DFT results

| formula | system | functional | remark | result |
|---|---|---|---|---|
| Te(tBu)2 adsorbed on α-cristobalite SiO2(101) with 4.9 single silanols per nm² | molecularly adsorbed at 0.61 per nm² | ωB97M-V//r²SCAN+rVV10 | the same calculation in r2SCAN+rVV10 missed its lab check | binding energy to the surface (negative if bound) -0.84 eV |
| AlCl3 adsorbed on Si(111), with one F on each top Si atom | coverage 0.87 per nm², intact | ωB97M-V//r²SCAN+rVV10 | not checked against measurements; an idealized termination; counts from the monomer, though the vapour can be largely dimers | binding energy to the surface (negative if bound) -0.59 eV |
| adsorbed CF3CHO on Ru(0001) | - | r²SCAN+rVV10//rev-vdW-DF2 | the same calculation in rev-vdW-DF2 missed its lab check | ΔE_ads (negative for stable adsorption) -1.94 eV; formation energy referenced to gas-phase H2O, CH4, HF and H2 3.23 eV |
| Hf(OMe)4 adsorbed on hydroxylated α-Al2O3(0001), with 15.3 bridging OH per nm² | molecularly adsorbed at 0.73 per nm² | RPBE-D3//r²SCAN+rVV10 | not checked against measurements; counts from the monomer, though the vapour can be largely dimers | binding energy to the surface (negative if bound) -1.47 eV |
| MeOH adsorbed on β-Si3N4(0001) with 6.0 F and 6.0 NH per nm² | molecularly adsorbed at 0.67 per nm² | HSE06-D3//r²SCAN+rVV10 | not checked against measurements | binding energy to the surface (negative if bound) -0.48 eV |
| SiMe3(OMe) adsorbed on Mo(110), with half a layer of O in threefold hollows (2×1) | coverage 0.89 per nm², intact | vdW-DF2 | not checked against measurements; at best metastable, as a reacted form is lower in r2SCAN+rVV10 | binding energy to the surface (negative if bound) -0.62 eV |
| CH4 adsorbed on the amorphous HfO2 surface carrying 6.7 OH per square nanometre | molecularly adsorbed at 0.84 per nm² | RPA+rSE@PBEsol//r²SCAN+rVV10 | not checked against measurements; one small patch, and a learned potential made the glass | binding energy to the surface (negative if bound) -0.27 eV |
| AsH3 on hydroxylated anatase TiO2(001) with 4.7 terminal OH per nm² | molecularly adsorbed at 0.78 per nm² | ωB97M-V//r²SCAN+rVV10 | not checked against measurements; the real surface's reconstruction is left out | binding energy to the surface (negative if bound) -0.32 eV |
| benzene adsorbed on Si0.5Ge0.5(100)-(2×1), with one H on each dimer atom | molecularly adsorbed at 0.82 per nm² | RPBE-D3//r²SCAN+rVV10 | not checked against measurements; one random arrangement of the alloy | binding energy to the surface (negative if bound) -0.31 eV |